Computed values

r2SCAN+rVV10 predicts that the reaction HfCp(NMe2)3 → C11H22HfN3* + H* (by C-H scission; HfCp(NMe2)3 = (cyclopentadienyl)tris(dimethylamido)hafnium) at a full inhibitor layer of 1,2,4-triazole (bound by triazole → C2H2N3* + ½ H2; 5.4 per nm²), less one molecule per cell, on clean Cu(111) surface (surface cell area 1.48 nm²) (remark: the inhibitors move aside, over an unknown barrier) has a net Bader charge of the reacting Cu atom at the TS of 0.07 e, a net Bader charge of the reacting C atom at the TS of 0.56 e and a net Bader charge of the reacting H atom at the TS of -0.17 e.